Computed values

Q: What does DFT-r2SCAN give for a neutral palladium vacancy defect (site 3 of 4) in Nb₂VPd₉ in P4/mmm, #123 (supercell of 24 atoms)?
A: The mean outward relaxation of the nearest neighbours around the defect is -0.042 angstrom and the largest displacement of a host atom is 0.072 angstrom.

Task: estimate the DFT (LDA) result for neutral interstitial selenium in Cd₅ZnSe₆ in P3m1, #156 (supercell of 36 atoms).
Answer: calculated electronic gap between occupied and empty levels 0.178 eV and calculated largest energy gap near the Fermi level 0.278 eV

Task: estimate the GAM result for a neutral silver vacancy defect in Ba₆AgN in R3̄, #148 (32-atom host supercell, chemical potentials taken from the elemental phases) (remark: doubtful: it includes the strain energy of another functional's geometry).
Answer: ΔEf 0.06 eV

Q: What does DFT-r2SCAN give for a selenium-on-nitrogen substitution (site 4 of 4) in HfZr₇N₈ in C2/m, #12 (site fraction 1/24)?
A: The average DOS within approximately ±0.4 eV of the Fermi level is 0.332 states/eV per atom.

Task: estimate the r2SCAN+SOC result for an antimony-on-germanium substitution (site 1 of 4) in Ge₄Si₅C₃ in P3m1, #156 (site fraction 1/12).
Answer: average DOS within approximately ±0.4 eV of the Fermi level 0.116 states/eV per atom

Task: estimate the DFT-r2SCAN result for CdZn5Se4Te2 in Cm.
Answer: cell parameter a 15.47 angstrom, unit cell dimension b 4.149 angstrom and unit-cell edge length c 9.939 angstrom

Task: estimate the r2SCAN+SOC result for a neutral tungsten vacancy defect (3-fold site) in TaNbW₂C₃ in R3m, #160 (supercell of 28 atoms).
Answer: average DOS within approximately ±0.4 eV of the Fermi level 0.369 states/eV per atom

Q: What does WC give for a (100)-oriented surface of VWMoGe₆ in Fmm2, #42 (thickness t = 7.0 Å)?
A: The work function φ is 4.33 eV.